Computed values

## (100)-oriented MgTaNbO6 surface [P-42_1m], t_film = 9.5 Å
SevenNet-l3i5 (machine-learned potential) results
γ_surf: 0.87 J/m2

## InAlN2 [I-42d], (110) surface, 10.0 Å film
DFT (PBEsol) results
γ_surf: 1.92 J/m2

## CaZnBiF [P4/nmm], (100) surface, 6.3 Å film
PET-MAD-S 1.6 (machine-learned potential) results
γ_surf: 0.47 J/m2

## InGa2PAs2 [Imm2], (100) surface, 8.1 Å film
DFT (PBE) results
remark: doubtful: it includes the strain energy of another functional's geometry
γ_surf: 0.52 J/m2

## (110)-oriented rock-salt ScN surface [Fm-3m], t_film = 7.9 Å
revPBE results
remark: doubtful: it includes the strain energy of another functional's geometry
γ_surf: 2.77 J/m2

## (11-20)-oriented ScTlS2 surface [P6_3/mmc], t_film = 9.3 Å
DFT (PBEsol) results
γ_surf: 0.65 J/m2

## ZrO2 [P42/nmc], (100) surface, 5.4 Å film
vdW-DF-cx results
remark: doubtful: it includes the strain energy of another functional's geometry
γ_surf: 1.94 J/m2
observed: ZrO2 (tetragonal, P42/nmc): mean surface energy = 0.9 J/m² (nanostructure, surface enthalpy, nanocrystalline samples, area from XRD crystallite size, oxide melt solution calorimetry)

## (010)-oriented Ge2N2O surface [Cmc2_1], t_film = 11.7 Å
DFT-LDA results
remark: doubtful: it includes the strain energy of another functional's geometry
γ_surf: 1.74 J/m2

## SrSi2 [I41/amd], (110) surface, 4.6 Å film
SevenNet-l3i5 (machine-learned potential) results
γ_surf: 0.53 J/m2

## CoNiSi2 [Pmc21], (110) surface, 8.2 Å film
r2SCAN meta-GGA results
remark: doubtful: it includes the strain energy of another functional's geometry
γ_surf: 1.92 J/m2

## (001)-oriented Hf2ZrC3 surface [Immm], t_film = 19.8 Å
DFT (PBE) results
γ_surf: 3.56 J/m2

## (001)-oriented TiCoSi surface [Pnma], t_film = 3.4 Å
rev-vdW-DF2 results
remark: doubtful: it includes the strain energy of another functional's geometry
γ_surf: 2.69 J/m2

## NbW3 [Cmmm], (010) surface, 9.0 Å film
DFT (PBEsol) results
γ_surf: 3.28 J/m2

## (11-20)-oriented PdAgCuIn surface [P3m1], t_film = 4.6 Å
DFT (PBE) results
γ_surf: 0.84 J/m2

## (001)-oriented orthorhombic SrZrO3 surface [Pnma], t_film = 5.8 Å
rigid-ion Morse (force field) results
remark: doubtful
γ_surf: 1.75 J/m2

## (10-10)-oriented MnNiTe2 surface [P-3m1], t_film = 14.1 Å
WC results
remark: doubtful: it includes the strain energy of another functional's geometry
γ_surf: 0.70 J/m2

## (11-20)-oriented TaWN2 surface [P3m1], t_film = 9.1 Å
SevenNet-l3i5 (machine-learned potential) results
γ_surf: 0.88 J/m2

## (110)-oriented AlN surface [Fm-3m], t_film = 22.9 Å
DFT (PBEsol) results
γ_surf: 3.38 J/m2

## rock-salt AgCl [Fm-3m], (001) surface, 5.4 Å film
MACE-MPA-0+D3(BJ) (machine-learned potential) results
γ_surf: 0.35 J/m2

## (11-20)-oriented ordered W0.5Mo0.5N surface [P3m1], t_film = 7.0 Å
DFT-LDA results
γ_surf: 2.93 J/m2

## (111)-oriented L12 TiPt3 surface, t_film = 11.3 Å
DFT (PBEsol) results
γ_surf: 2.03 J/m2

## galena (PbS), (001) slab, t_film = 17.5 Å
DFT-LDA results
γ_surf: 0.31 J/m2

## (100)-oriented Ga2AlAsSb2 surface [Imm2], t_film = 6.4 Å
PET-MAD-S 1.6 (machine-learned potential) results
γ_surf: 0.66 J/m2

## TiSi2 [Immm], (010) surface, 15.4 Å film
r2SCAN meta-GGA results
γ_surf: 1.93 J/m2